First-principles data

## BaSrZrNbO6 (F-43m), neutral Zr-on-Sr antisite, 40-atom cell, from the pure elements
PET-OMAD-S (machine-learned potential) results
defect formation energy: 5.7 eV

## PtV6Si (No. 200), neutral vanadium-on-Si antisite, relative to the pure elements, supercell of 32 atoms
DFT-PBE results
defect formation energy: 1.2 eV

## D019 SnNi3, neutral Ni vacancy (VNi), 24-site supercell, μ_Ni at the Ni-rich limit
PET-OMat-S (machine-learned potential) results
defect formation energy: 0.8 eV

## Zr2Hf3CN4 (No. 8), neutral Zr vacancy (VZr) (next to 6 N), relative to the pure elements, supercell of 30 atoms
MACE-MPA-0 (machine-learned potential) results
defect formation energy: 2.7 eV

## ZnGaInO4 (No. 160), neutral In vacancy (VIn), relative to the pure elements, supercell of 28 atoms
LAK results
remark: doubtful: it includes the strain energy of another functional's geometry
defect formation energy: 9.6 eV

## FeRuS4 (No. 10), neutral Fe-on-Ru antisite (FeRu), +1.5% biaxial strain in the (010) plane of the ordered structure, 24-atom supercell, referenced to the pure elements
DFT-r2SCAN results
remark: doubtful: it includes the strain energy of another functional's geometry
defect formation energy: 0.4 eV

## InAl2Sb3 (I-4m2), neutral H interstitial, 30-atom cell, from the pure elements
TPSS results
remark: doubtful: it includes the strain energy of another functional's geometry
defect formation energy: 1.5 eV

## Ge3Si4 (No. 1), neutral Ge-on-Si antisite (GeSi) (site 4 of 8), 28-site supercell, μ_Si at the Si-rich limit
PET-OMAD-S (machine-learned potential) results
defect formation energy: 0.0 eV

## cotunnite-type CaH2, neutral Ca vacancy (VCa), 24-site supercell, μ_Ca at the Ca-rich limit
SevenNet-0+D3(BJ) (machine-learned potential) results
defect formation energy: 4.2 eV

## ordered W0.5Mo0.5S0.5Se1.5 (No. 156), neutral S vacancy (VS), relative to the pure elements, supercell of 24 atoms
PET-OMat-S (machine-learned potential) results
remark: doubtful: it includes the strain energy of another functional's geometry
defect formation energy: 3.2 eV

## Ti3Se4 (No. 176), neutral Se vacancy (VSe) (4-fold site), 28-site supercell, μ_Se at the Se-rich limit
PET-MAD-S 1.6 (machine-learned potential) results
defect formation energy: 4.0 eV

## ordered In0.5Ga0.5P (No. 156), neutral Ga-on-In antisite (GaIn), relative to the pure elements, supercell of 36 atoms
DFT-PBEsol results
defect formation energy: -0.5 eV

## ordered Cd0.5Zn0.5O (No. 115), neutral Zn self-interstitial (Zn(i)), relative to the pure elements, supercell of 32 atoms
SCAN results
remark: doubtful: it includes the strain energy of another functional's geometry
defect formation energy: 2.3 eV

## Ba3SrSi8 (R32), neutral H interstitial, 24-atom cell, from the pure elements
PBE+D3(BJ) results
remark: doubtful: it includes the strain energy of another functional's geometry
defect formation energy: 0.1 eV

## Sn4RuLi (No. 140), neutral Li-on-Sn antisite (LiSn), relative to the pure elements, supercell of 24 atoms
SevenNet-l3i5 (machine-learned potential) results
defect formation energy: -0.2 eV

## InAgS2 (No. 43), neutral In self-interstitial (In(i)), -1% biaxial (110) strain, 32-atom supercell, elemental reference states
DFT-PBEsol results
defect formation energy: 2.2 eV

## Bi3Te2Se (No. 156), neutral Se-on-Bi antisite (SeBi) (site 6 of 6), relative to the pure elements, supercell of 36 atoms
r2SCAN+rVV10 results
remark: doubtful: it includes the strain energy of another functional's geometry
defect formation energy: -0.1 eV

## NdS (Fm-3m), neutral S vacancy, 32-atom cell, S-rich
DFT-PBEsol results
defect formation energy: 5.1 eV

## ordered LiTa0.5Nb0.5S3 (No. 146), neutral Nb-on-Li antisite (NbLi) (site 2 of 2), relative to the pure elements, supercell of 30 atoms
DFT (LDA) results
remark: doubtful: it includes the strain energy of another functional's geometry
defect formation energy: 0.1 eV

## VNiSi (F-43m), neutral V vacancy, 24-atom cell, from the pure elements
MACE-MPA-0 (machine-learned potential) results
defect formation energy: 1.2 eV

## InGa5P5Sb (P3m1), neutral Sb interstitial, 36-atom cell, from the pure elements
PBEsol+D3 results
remark: doubtful: it includes the strain energy of another functional's geometry
defect formation energy: 3.1 eV

## AlInO3 (No. 161), neutral In-on-Al antisite (InAl), relative to the pure elements, supercell of 40 atoms
MACE-MPA-0 (machine-learned potential) results
defect formation energy: 4.3 eV

## β-MgAgSb, neutral Mg-on-Ag antisite (MgAg), relative to the pure elements, supercell of 24 atoms
WC results
remark: doubtful: it includes the strain energy of another functional's geometry
defect formation energy: -0.6 eV

## CuAl2 (No. 12), neutral C interstitial defect (C(i)), 36-site supercell, μ_Al at the Al-rich limit
DFT-PBE results
defect formation energy: 1.4 eV

## InGaO3 (P63/mmc), neutral F interstitial, 30-atom cell, from the pure elements
DFT-PBE results
defect formation energy: 0.7 eV

## GaLiAsI (No. 160), neutral As vacancy (VAs), relative to the pure elements, supercell of 28 atoms
PBE+D3(BJ) results
remark: doubtful: it includes the strain energy of another functional's geometry
defect formation energy: 2.8 eV

## TiP2S6 (Fdd2), neutral Ti vacancy, 36-atom cell, from the pure elements
DFT-r2SCAN results
defect formation energy: 7.4 eV

## ZnSe (No. 181), neutral Se self-interstitial (Se(i)), 24-site supercell, μ_Zn at the Zn-rich limit
DFT-PBE results
remark: doubtful
defect formation energy: 2.8 eV

## ordered Al0.75Ga0.25N (No. 221), neutral N vacancy (VN) (next to 4 Al and 2 Ga), relative to the pure elements, supercell of 32 atoms
DFT-PBEsol results
defect formation energy: 4.7 eV

## Li2SbNbO6 (No. 148), neutral Li vacancy (VLi), relative to the pure elements, supercell of 40 atoms
DFT-PBEsol results
defect formation energy: 5.1 eV

## Al4Se3S (P3m1), neutral S vacancy, 32-atom cell, from the pure elements
PBE+D3(BJ) results
defect formation energy: 4.0 eV

## ordered Sn0.125Si0.875 (No. 6), neutral Si vacancy (VSi) (site 6 of 14), 32-site supercell, μ_Sn at the Sn-rich limit
DFT-r2SCAN results
remark: doubtful: it includes the strain energy of another functional's geometry
defect formation energy: 2.4 eV